Computed values

formula	system	method	remark	out-of-plane IR intensity per cell [km/mol]
otherwise unpassivated Si(001)-2×1 surface	band of the bend of SiH bonded to two Si and Sn (the higher in wavenumber of 2 such; one mode per cell) at the reacting site before the step H* + H* → H2(g) (at the two atoms of one dimer (Si-H and Sn-H)), computational cell 2.4 nm² in area	rev-vdW-DF2	not checked against measurements	0.0